Simulation summary

Task: estimate the r2SCAN meta-GGA result for Br trapped at a vacancy of Si in cubic trinickel silicide (Pm$\bar{3}$m) (Br adjacent to 12 Ni, relative to the defect-free crystal and gas-phase Br$_2$, pure Si as reservoir for the removed Si) (remark: not checked against measurements).
Answer: solution energy (without zero-point energy) 4.83 eV and solution energy (with zero-point energy) 4.85 eV